Calculated properties

unsupported (010) nanosheet comprising 6 cationic layers of m-HfO₂ (P21/c), with 2 NH3 taken up on each face per 26 Å² cell by r2SCAN+rVV10 (remark: not checked against measurements) → effective coordination number in cation layer 1 from the surface, averaged over both faces 6.5, effective coordination number in cation layer 2 from the surface, averaged over both faces 6.7, effective coordination number in cation layer 3 from the surface, averaged over both faces 6.8
unsupported (010) nanosheet comprising 6 cationic layers of m-Hf₀.₅Zr₀.₅O₂ (P21/c), Hf and Zr in alternate planes, at -3% biaxial strain, bare by r2SCAN+rVV10 (remark: not checked against measurements) → ECN of cation layer 1 from the higher-vacuum-level face 5.2, ECN of cation layer 2 from the higher-vacuum-level face 6.4, ECN of cation layer 3 from the higher-vacuum-level face 6.6, ECN of cation layer 4 from the higher-vacuum-level face 6.6, ECN of cation layer 5 from the higher-vacuum-level face 6.4, ECN of cation layer 6 from the higher-vacuum-level face 5.2